r²SCAN+rVV10 predicts that an m-ZrO2 (-111) slab in vacuum (P21/c, 6 cation layers) (no surface passivation, Be incorporated on Zr sites of the second cation layer from the top, 1 per 44 Å² cell along with 1 oxygen vacancy) (remark: this method missed its lab check; includes a lasting rearrangement of the host; includes a move of the O vacancy to the surface) has an E_seg(Be) vs. slab center, negative means segregation is favored of -0.780 eV per Be.
LDA on r²SCAN+rVV10 geometries predicts that a free-standing (100) film of 7 cation layers cut from rock salt (Fm-3m) MgO (3×3 cell, bare, doped with 1 Be for Mg per 79 Å² cell, dopants in the outermost cation layer) (remark: the same calculation in r2SCAN+rVV10 missed its lab check) has an E_seg(Be) vs. slab center, negative means segregation is favored of -0.230 eV per Be.